DFT results

Within HSE06 hybrid DFT, Na2Ga2OSe3 in C2 (+0.5% uniaxial strain along [010]) is found to have a calculated minimum direct energy gap of 3.006 eV.